Calculated properties

* Ca2AuO2Br (R-3m), (11-20) surface, 7.5 Å film: MGGAC calculated minimum vertical band gap 3.010 eV
* RbGdTe4 (P4/nbm), (100) surface, 13.5 Å film: DFT (PBEsol) magnetization M 1.17 μ_B/atom